Crystal, Symmetry, Method, Formation enthalpy [eV atom⁻¹]
Cu1 La6 Ni2, Immm, DFT-r2SCAN, -0.16
ZrNiGa2, I4mm, DFT-r2SCAN, -0.63
Br8 Tl2 U1, C2/m, r2SCAN+rVV10, -1.08
As1 H1 O5 Te1, P2_1/c, r2SCAN+rVV10, -1.19